Within PBEsol, SrCuF6 (R-3m, No. 166) is found to have a calculated density of 4.467 g/cm³, an average nearest-neighbor distance ⟨dNN⟩ of 1.941 Å, a unit-cell edge length a of 7.196 Å, a cell parameter along the c axis of 6.594 Å and a mean distance d_avg of the 10 nearest atoms from the Sr site of 2.642 Å.